First-principles data

| Formula | Space group | Functional | Remark | Formation energy per atom [eV/atom] |
|---|---|---|---|---|
| Cd₅S₄Se | I4̄ | HSE | - | -0.74 |
| Cs₄TeSSe₄ | Cm | MS0 | - | -0.96 |
| Pd₈Ga₂Ge | Immm | r²SCAN | - | -0.47 |
| RuTlOCl₄ | C2/m | r²SCAN | doubtful: it includes the strain energy of another functional's geometry | -0.91 |